Computed values

* Na2ZnHfO4 in C2/m: PBE (remark: doubtful) harmonic mean of the directional hole effective masses 1.287 mₑ
* LiBiO3 in R-3c, same cell size and shape as LiNbO3: mBJ harmonic mean of the directional hole effective masses 1.838 mₑ
* TaSbO5 in P1, ordered, space group P1, 67% unlike pairs: PBEsol (remark: doubtful) harmonic mean of the directional hole effective masses 2.226 mₑ
* ScBN2 in Pmm2: optB88-vdW (remark: doubtful) harmonic mean of the directional hole effective masses 0.760 mₑ
* GaAlAsSb in P3m1, (0001) plane strained biaxially by +1%: SCAN harmonic mean of the directional hole effective masses 0.149 mₑ
* InAlO3 in R32, (0001) plane strained biaxially by +1%: PBE+D3(BJ) (remark: doubtful) harmonic mean of the directional hole effective masses 1.769 mₑ
* InAl3N4 in P3m1, (0001) plane strained biaxially by +1%: PBEsol harmonic mean of the directional hole effective masses 0.797 mₑ, strain energy per atom 2.514 meV atom⁻¹, average in-plane stress (tensile positive) 3.548 GPa
* Ti2SnO6 in C222: PBE (remark: doubtful) harmonic mean of the directional hole effective masses 2.701 mₑ
* HfGeO4 in I41/a, at 20 GPa: r2SCAN (remark: doubtful) harmonic mean of the directional hole effective masses 3.731 mₑ
* Ca2TiSnO6 in P4/mmm: RPBE (remark: doubtful) harmonic mean of the directional hole effective masses 1.183 mₑ
* Mg2CdZn3Se6 in P3m1, +1% biaxial strain in the (11-20) plane: mBJ harmonic mean of the directional hole effective masses 0.627 mₑ
* Na4SSe in P4/mmm, (001) plane strained biaxially by -2%: AM05 (remark: doubtful) harmonic mean of the directional hole effective masses 1.508 mₑ
* GeSi5N8 in I-4: PBEsol (remark: doubtful) harmonic mean of the directional hole effective masses 1.281 mₑ
* PbFe2TiO6 in R3, same cell size and shape as BaFe2TiO6: PBE+U (remark: doubtful) harmonic mean of the directional hole effective masses 1.823 mₑ
* LaLuY2O6 in Pm, uniaxial strain ∥ [010]: -3%, transverse dimensions constant: WC harmonic mean of the directional hole effective masses 1.028 mₑ
* Sr2HfPbO6 in P4/mmm: PBEsol (remark: doubtful) harmonic mean of the directional hole effective masses 0.559 mₑ
* CdIn2Se2Te2 in C2: LDA harmonic mean of the directional hole effective masses 0.129 mₑ
* AlB5N6 in Amm2: PBE+D3(BJ) (remark: doubtful) harmonic mean of the directional hole effective masses 1.128 mₑ
* GeSi4C5 in I-4m2, uniaxial strain ∥ [110]: +2.4%, transverse dimensions constant: LDA (remark: doubtful) harmonic mean of the directional hole effective masses 0.478 mₑ
* WS2, two-dimensional (2D) nanosheet: PBE harmonic mean of the directional hole effective masses 0.410 mₑ, in-plane ⟨Y2D⟩ 142.4 N/m
* WMo3S8 in P-6m2: TASK harmonic mean of the directional hole effective masses 0.733 mₑ
* BaSrZr2O6 in Amm2, ε_[010] = +1.5%, uniaxial: LDA harmonic mean of the directional hole effective masses 1.264 mₑ
* Hf3SnO8 in C222, same cell size and shape as Hf3TiO8: PBEsol (remark: doubtful) harmonic mean of the directional hole effective masses 2.315 mₑ
* B2NP in P-6m2, at a pressure of 1 GPa: PBE+D3(BJ) harmonic mean of the directional hole effective masses 0.100 mₑ